Simulation summary

## ordered W0.375Mo0.625N [#8], (001) in-plane biaxial strain of -1%
DFT-PBEsol results
density of states N(E) averaged over approximately EF ± 0.4 eV: 0.399 states/eV per atom
E(ε) − E(0): 4.133 meV/atom
half-trace of the in-plane stress tensor (compression negative): -6.792 GPa